First-principles data

crystal & case & functional & remark & minimum Cl-Ru distance [angstrom] & minimum Cl–Cl separation [angstrom] & Q$_{Bader}$ of solute Cl [e] & GB expansion along the plane normal, referenced to the clean GB [angstrom] \\
\hline
Cl at the (20-21)[1-210] symmetric tilt grain boundary in hcp Ru & substituting for Ru, 4.18 solute atoms per nm² & r2SCAN & the solute changed the boundary's structure & 2.32 & 2.70 & -0.53 & -0.01 \\